crystal	space group	method	remark	heat of formation [eV per atom]	lab value
rhombohedral V2MoS6	#148	LDA	doubtful: it includes the strain energy of another functional's geometry	-0.94	-
stannite-type ZnCu2GeS4	-	MS-B86bl	-	-0.35	-
W3N2	R-3m	PBEsol	-	-0.05	-
Zr2CuZn6	P6/mmm	PET-OMAD-S (machine-learned potential)	-	-0.17	-
orthorhombic NbAg3S2Se2	#35	optB88-vdW	doubtful: it includes the strain energy of another functional's geometry	-0.46	-
Ba2AuAs	R-3m	r2SCAN	-	-1.11	-
rhombohedral Sb2B3P4As	#160	vdW-DF-C09	doubtful: it includes the strain energy of another functional's geometry	0.14	-
Cd2HgZnSeS3	Pmm2	r2SCAN	-	-0.68	-
orthorhombic NiAlW2	#25	HSE06	-	0.17	-
monoclinic AlGaS2Se	#8	SG4	-	-0.74	-
monoclinic ordered Ba0.5Sr0.5Ca2P2	#12	PET-OMat-S+D3(BJ) (machine-learned potential)	-	-1.16	-
cubic SnMn3	#221	r²SCAN+rVV10	not the ground state	-0.04	-
tetragonal IrW	#123	r2SCAN	-	-0.29	-
hexagonal MgCaSi	#186	HSE06	doubtful: it includes the strain energy of another functional's geometry	-0.38	-
tetragonal AlK2H5	#123	HSE06	-	-0.27	-
rhombohedral SnZrMoSe6	#146	rVV10	-	-0.60	-
rhombohedral NaO3At	#161	HSE06	-	-0.87	-
tetragonal Al2BaO4	#88	PBEsol	-	-2.69	Al2BaO4 (P63): formation enthalpy = -2326 kJ/mol, or -3.444 eV/atom
hexagonal Ga2O	#186	HSE06	-	-0.76	Ga2O (phase not stated): formation enthalpy = -85 kcal/mol, or -1.23 eV/atom (298 K)
Ag2GeSiS4	Fmm2	r2SCAN	-	-0.40	-
InGa2Al	Pmmm	HSE06	doubtful: it includes the strain energy of another functional's geometry	0.07	-
tetragonal CdK2GeS4	#82	r²SCAN+SOC	-	-1.03	-
tetragonal BiSc2O2	#139	HSE06	-	-2.72	-
CsRb2AgF4	Imm2	r²SCAN+D3(BJ)	-	-2.43	-
monoclinic Zn3AgKS3O	#8	SOGGA	doubtful: it includes the strain energy of another functional's geometry	-0.74	-
rhombohedral SnInZn3Se2	#166	HSE06	-	-0.10	-
orthorhombic ordered CdSe0.5Te0.5	#31	LDA	doubtful: it includes the strain energy of another functional's geometry	-0.42	-
orthorhombic Mo4NbSi	#38	r2SCAN	-	-0.10	-
Rb2Li2GeO4	C2/m	LDA	doubtful: it includes the strain energy of another functional's geometry	-1.95	-
Zn2InN	P63/mmc	PET-MAD-S 1.6 (machine-learned potential)	-	0.11	-
cubic HfAg3NaS4	#215	LDA	-	-0.81	-
tetragonal Cd2Mg2CsAs3	#99	r2SCAN	-	-0.60	-